Simulation summary

Calculations on orthorhombic AsBa2Pd3 (#25) with r²SCAN yield a N_5d(EF) of Ba in states/(eV·Ba atom) of 0.24, a N_4d(EF) of Pd in states/(eV·Pd atom) of 0.34, a N_4s(EF) of As in states/(eV·As atom) of 0.030 and a N_4p(EF) of As in states/(eV·As atom) of 0.85.
Calculations on rhombohedral Dy3HfRb3Se8 (#166) with r2SCAN+rVV10 shifted to the HSE06 gap yield an ordinary refractive index at 589 nm of 2.60 and an index of refraction along c at a wavelength of 589 nm of 2.34.
Calculations on orthorhombic GeLa2Pd2 (#71) with r²SCAN yield an E_f of -0.91 eV atom⁻¹.
With r²SCAN, we obtain for monoclinic As2BiS3Y6 (#12) a D(EF) of 0.34 per eV per atom.
With HSE06, we obtain for AcScTeO6 (P312) a calculated E_gap of 4.79 eV.
With r2SCAN+U, we obtain for ZnMnSiO5 (P-1) an elastic stiffness constant C45 of 12.5 GPa, an elastic stiffness constant C46 of -2.5 GPa and an elastic stiffness constant C56 of 14.9 GPa.
With HSE06, we obtain for orthorhombic HfLiS4Y (#74) a calculated Eg^dir of 2.25 eV, a calculated SOC-corrected band gap of 2.23 eV and a calculated lowest direct energy gap with spin–orbit effects of 2.23 eV.
With r2SCAN+rVV10, we obtain for orthorhombic Ag5SrTe4 (#71) a DOS at the Fermi level (SOC included) of 0.44 per eV per atom.
Calculations on La5Sn3Br (P63/mcm) with r²SCAN yield a real part ε1 of the complex permittivity for 633 nm light of 6.9 and a dielectric loss factor ε″ at 633 nm wavelength of 14.
With r²SCAN, we obtain for orthorhombic Mo5PdV6 (#71) a width of the hyperbolic region of 0.00 eV and an interband ε2 averaged over 800–2500 nm of 75.
Calculations on SmOs4B4 (P42/n) with r²SCAN yield a plasma energy ħω_p of 2.05 eV, a √⟨v_F²⟩ of 1.62 ×10⁵ m/s, an interconnect figure of merit ρλ of 20.7 ×10⁻¹⁶ Ω m², a minimum plasma frequency of 2.00 eV, a maximum plasma frequency of 2.08 eV and a resistivity × MFP along the best axis of 20.7 ×10⁻¹⁶ Ω m².
With r²SCAN, we obtain for hexagonal Pt3YZn2 (#194) a D(EF) of 0.39 per eV per atom.
Calculations on tetragonal Ag2CuSc (#119) with r²SCAN yield a B0 of 105 GPa.
With r2SCAN+rVV10 shifted to the HSE06 gap, we obtain for triclinic F8H2KNp (#2) a RI (long-wavelength limit) of 1.49, an electronic part of the relative permittivity (εel) of 2.23, a real part of the complex refractive index at 589 nm of 1.50, a birefringence in the long-wavelength limit of 0.073, a birefringence at a wavelength of 589 nm of 0.075 and an Abbe number (νd) of 57.
With r2SCAN+rVV10, we obtain for rhombohedral ScSe6Y3 (#148) an electron effective mass of 2.10 m_e.
Calculations on monoclinic manganese(II) selenite (#14) with r2SCAN+U yield a me* at 3° from a of 3.2 m_e, an electron effective mass along b of 4.0 m_e and an electron effective mass at 3° from c* of 4.5 m_e.